DFT results

crystal  case  functional  remark  result
Ge–Ge bond scission by aqueous HF2⁻ in GeH(SiH3)2-GeH3 (SiGe cluster model)  3 further explicit waters, etchant at 1 mol/L, direct path with no adduct  ωB97M-V/C-PCM//B3LYP-D4  this method missed its lab check; the change with temperature is unreliable; ωB97M-V's barriers for Ge and SiGe are far above those from measured etch rates  log10 of the Eyring rate per bond in s⁻¹ (80 °C, 1 mol/L of etchant) -12.5
aqueous-phase hydrolysis of the Si–C linkage in SiF3-CH3, a cluster mimicking a low-dielectric-constant organosilicate, with the assistance of NH3  3 further explicit waters, etchant at 1 mol/L, associative path  ωB97M-V/C-PCM//B3LYP-D4  this method missed its lab check; the change with temperature is unreliable  log10 of the Eyring rate per bond in s⁻¹ (80 °C, 1 mol/L of etchant) -8.6
the aqueous cleavage of the Sn-O bond of Sn(OH)2F-OSn(OH)3 (a cluster model of SnO2) by HF  3 further explicit waters, etchant at 1 mol/L, a path on which the metal first binds the new group  LC-ωPBE-D3(BJ)/SMD//B3LYP-D4  this method missed its lab check; the change with temperature is unreliable; rough, as its top isn't a saddle; the metal has fewer neighbors than in many solids, so may react far more easily than its film; the metal may hold too few waters; ωB97M-V's barriers on metals are below measured ones; forms with a further bridge, which can be much lower, were left out  log10 of the Eyring rate per bond in s⁻¹ (80 °C, 1 mol/L of etchant) 4.0
Zr–O bond cleavage in Zr(OH)3-OZr(OH)3 (ZrO2 cluster model) by HF2⁻ and NH4⁺ in aqueous solution  3 further explicit waters, etchant at 1 mol/L, its parts already together, a path on which the metal first binds the new group  PBE0-D3(BJ)/SMD//B3LYP-D4  this method missed its lab check; the change with temperature is unreliable; rough, as its top isn't a saddle; the metal has fewer neighbors than in many solids, so may react far more easily than its film; the metal may hold too few waters; ωB97M-V's barriers on metals are below measured ones; forms with a further bridge, which can be much lower, were left out  log10 of the Eyring rate per bond in s⁻¹ (80 °C, 1 mol/L of preassociated etchant) 6.7
aqueous cleavage of the Si-N bond of Si(NH2)2-NH in the ring Si(NH2)2NH(SiH2NH)2 (a cluster model of silicon nitride) by HF with H3O⁺  3 further explicit waters, etchant at 1 mol/L, its parts already together, associative path  r²SCAN-D4/SMD//B3LYP-D4  this method missed its lab check; the change with temperature is unreliable; probably overstates the barrier, as another protonated group would leave first; another path, with a much lower barrier, may be taken instead; ωB97M-V's Si-N barriers are far below those from measured etch rates  log10 of the Eyring rate per bond in s⁻¹ (80 °C, 1 mol/L of preassociated etchant) 9.4
Si(OH)3-SiH3 + HO2⁻ (aqueous Si–Si cleavage, O–O bond retained, Si cluster model)  3 further explicit waters, etchant at 1 mol/L, associative path  r²SCAN-D4/SMD//B3LYP-D4  this method missed its lab check; the change with temperature is unreliable  log10 of the Eyring rate per bond in s⁻¹ (80 °C, 1 mol/L of etchant) 4.9
Si-Ge bond breaking by F⁻(aq) in SiGe modeled as a SiH(GeH3)(SiH3)-GeH3 cluster  3 further explicit waters, etchant at 1 mol/L, associative path  ωB97M-V/C-PCM//B3LYP-D4  this method missed its lab check; the change with temperature is unreliable; ωB97M-V's barriers for Ge and SiGe are far above those from measured etch rates  log10 of the Eyring rate per bond in s⁻¹ (80 °C, 1 mol/L of etchant) -1.4
the aqueous cleavage of the Si-Si bond of Si(OSiH3)2(SiH3)-SiH3 (a cluster model of silicon under its native oxide) by HF2⁻  3 further explicit waters, etchant at 1 mol/L, associative path  LC-ωPBE-D3(BJ)/SMD//B3LYP-D4  this method missed its lab check; the change with temperature is unreliable; B3LYP-D4 and ωB97M-V disagree, so the saddle may be misplaced  log10 of the Eyring rate per bond in s⁻¹ (80 °C, 1 mol/L of etchant) -0.5
aqueous-phase hydrolysis of the Si–C linkage in Si(OSiH3)3-CH3, a cluster mimicking a low-dielectric-constant organosilicate, with the assistance of NH3  3 further explicit waters, etchant at 1 mol/L, associative path  PBE0-D3(BJ)/SMD//B3LYP-D4  this method missed its lab check; the change with temperature is unreliable  log10 of the Eyring rate per bond in s⁻¹ (80 °C, 1 mol/L of etchant) -13.5
Si–Ge bond-breaking step in the wet etching of SiGe (modeled by the SiH2(GeH3)-GeH3 cluster) by aqueous HO2⁻ with retention of the etchant's O–O bond  3 further explicit waters, etchant at 1 mol/L, associative path  r²SCAN-D4/SMD//B3LYP-D4  this method missed its lab check; the change with temperature is unreliable; ωB97M-V's barriers for Ge and SiGe are far above those from measured etch rates  log10 of the Eyring rate per bond in s⁻¹ (80 °C, 1 mol/L of etchant) 5.1
the aqueous cleavage of the Si-N bond of Si(CH3)(NH2)2-NHSiH3 (a cluster model of SiCN) by water (helped by H3PO4)  3 further explicit waters, etchant at 1 mol/L, associative path  ωB97M-V/C-PCM//B3LYP-D4  this method missed its lab check; the change with temperature is unreliable; probably overstates the barrier, as another protonated group would leave first; ωB97M-V's Si-N barriers are far below those from measured etch rates  log10 of the Eyring rate per bond in s⁻¹ (80 °C, 1 mol/L of etchant) 5.6; log10 of the Eyring rate per bond in s⁻¹ (160 °C, 1 mol/L of etchant) 5.0
Ge–H bond rupture in aqueous medium with F⁻ as the etching species (SiGe represented by the cluster Ge(SiH3)F2–H)  3 further explicit waters, etchant at 1 mol/L, associative path  PBE0-D3(BJ)/SMD//B3LYP-D4  this method missed its lab check; the change with temperature is unreliable; ωB97M-V's barriers for Ge and SiGe are far above those from measured etch rates  log10 of the Eyring rate per bond in s⁻¹ (80 °C, 1 mol/L of etchant) -8.3
the aqueous cleavage of the Si-C bond of Si(OH)3-CH2SiH3 (a cluster model of SiC or SiCO) by HF  4 further explicit waters, etchant at 1 mol/L, dissociative path  r²SCAN-D4/SMD//B3LYP-D4  this method missed its lab check; the change with temperature is unreliable  log10 of the Eyring rate per bond in s⁻¹ (80 °C, 1 mol/L of etchant) -9.5
breaking of the silicon–germanium bond of Si(GeH3)(OH)2-GeH3, a cluster mimicking SiGe, by the F⁻ anion with the NH4⁺ cation in water  3 further explicit waters, etchant at 1 mol/L, its parts already together, associative path  r²SCAN-D4/SMD//B3LYP-D4  this method missed its lab check; the change with temperature is unreliable; ωB97M-V's barriers for Ge and SiGe are far above those from measured etch rates  log10 of the Eyring rate per bond in s⁻¹ (80 °C, 1 mol/L of preassociated etchant) 6.4
Si-O bond-breaking step in wet etching of Ti silicate by aqueous HF (cluster model Si(OH)3-OTi(OH)3)  3 further explicit waters, etchant at 1 mol/L, associative path  ωB97M-V/C-PCM//B3LYP-D4  this method missed its lab check; the change with temperature is unreliable; the metal has fewer neighbors than in many solids, so may react far more easily than its film; the metal may hold too few waters; forms with a further bridge, which can be much lower, were left out  log10 of the Eyring rate per bond in s⁻¹ (80 °C, 1 mol/L of etchant) 3.1
Ge–Si bond scission in aqueous GeH2(SiH3)-SiH3, a molecular model of SiGe, by H2O with the aid of H3PO4  3 further explicit waters, etchant at 1 mol/L, direct path with no adduct  PBE0-D3(BJ)/SMD//B3LYP-D4  this method missed its lab check; the change with temperature is unreliable; ωB97M-V's barriers for Ge and SiGe are far above those from measured etch rates  log10 of the Eyring rate per bond in s⁻¹ (80 °C, 1 mol/L of etchant) -18.5; log10 of the Eyring rate per bond in s⁻¹ (160 °C, 1 mol/L of etchant) -14.4